Y2FeCrO6 (P2_1/c, No. 14), (11-3)-oriented surface by DFT (r2SCAN) → surface energy 1.47 J/m²
Mg2MnWO6 (R3, No. 146) by r2SCAN+U → net moment 0.00 μB per atom
BiNb2O6F (Imma, No. 74) by G0W0 with spin-orbit coupling → calculated band gap 3.13 eV
BaYAgTe3 (Cmcm) by r2SCAN+rVV10 → density 6.19 g/cm³, energy above competing phases -32 meV/atom, cohesive energy 4.37 eV/atom